Calculated properties

ZrSnS3Te [P3m1], neutral S vacancy (site 2 of 3), 24-atom cell, from the pure elements | HSE06+D3(BJ) (remark: doubtful: it includes the strain energy of another functional's geometry) | E_f: 2.19 eV
In₇P₆As [Imm2], P-site S (site 3 of 3), 1 out of 12 | HSE06 | computed largest spacing between adjacent energy levels near the Fermi level: 0.782 eV | computed energy gap between occupied and unoccupied states: 0.000 eV
CsCl-type InRh [Pm-3m], In-site Sn, 1 out of 16 | HSE06 | density of states N(E) averaged over approximately E_F ± 0.4 eV: 0.446 states/eV per atom
(100)-oriented ordered GaP₀.₇₅Sb₀.₂₅ surface [I-42m], thickness t = 8.4 Å | MACE-MPA-0 (machine-learned potential) (remark: doubtful: the cells may differ in a second way, such as a distortion that only some of them made, so their differences needn't come from the stated change) | surface energy: 0.90 J/m2